Calculated properties

1. monoclinic ordered BiBr2I0.5Cl0.5 (Cm): rVV10 (remark: without LO-TO splitting) highest phonon wavenumber at q = 0 (without LO–TO splitting) 194 cm-1
2. cubic AgCaMgY (F-43m), +1.2% uniaxial strain along [110]: r2SCAN (remark: without LO-TO splitting) highest phonon wavenumber at q = 0 (without LO–TO splitting) 228 cm-1
3. orthorhombic Ge3Se4 (Pbam): HSE06 computed E_gap 0.00 eV
4. PbGe4O9 (C2): DD-PBE0 computed E_gap 6.23 eV
5. Li2BaSbP (I4mm): r2SCAN crystallographic density Dx 4.289 g/cm³, average nearest-neighbor distance 2.799 Å, a-axis lattice constant 4.631 Å, c-axis length 10.97 Å, mean Sb-site bond distance (CN = 5) 2.753 Å
6. orthorhombic PdYZn (Cmcm): r2SCAN electron-phonon coupling constant λ 0.375, electronic mean free path at T = 300 K 7.847 nm
7. Sr2RuH6 (Fm-3m), +1% biaxial strain in the (001) plane: r²SCAN+D3(BJ)-ATM elastic strain energy 0.924 meV per atom, average in-plane stress (tensile positive) 1.219 GPa
8. tetragonal In2Lu3YZn2 (I4mm): r2SCAN E_form -0.47 eV/atom
9. Ta2Si (P-3m1), -3% biaxial strain in the (10-10) plane, other dimensions held: r²SCAN+rVV10 near-Fermi-level density of states (DOS, window half-width ≈ 0.2 eV) 0.358 states/eV per atom, Fermi-surface average of vF 5.717 10⁵ m/s, elastic strain energy 43.89 meV per atom, average in-plane stress (tensile positive) -14.38 GPa
10. orthorhombic IrPb (Cmcm): OFR2 near-Fermi-level density of states (DOS, window half-width ≈ 0.4 eV) 0.589 states/eV per atom
11. trigonal Al2AsIn4Sb5 (P3m1), -1% biaxial strain in the (0001) plane: HISS cell volume per atom 31.0 Å3/atom
12. Sr2STe (R-3m), on the lattice of Ca2STe: LDA computed E_gap 1.09 eV
13. tetragonal AuPdZn (I4mm), +2.25% biaxial strain in the (001) plane: r²SCAN+SOC cell volume per atom 15.2 Å3/atom
14. MgCu2HfTe4 (I-42m): PBEsol effective mass of electrons 0.43 m0
15. orthorhombic CrNb3 (Immm): r2SCAN cell volume per atom 16.4 Å3/atom
16. monoclinic N6ScY5 (C2/m): PBEsol E_form -1.85 eV/atom